Simulation summary

Te2Se [R3m], at p = 1 GPa
functional: r²SCAN+D3(BJ)
volume: 30 Å³ per atom

C5Bi4 [R3c]
functional: rVV10
volume: 19 Å³ per atom

ordered Ga0.4Al0.6As [Cm]
functional: r²SCAN+D4
volume: 23 Å³ per atom

Ca2PdSn3 [Cm]
functional: MACE-MPA-0 (machine-learned potential)
volume: 26 Å³ per atom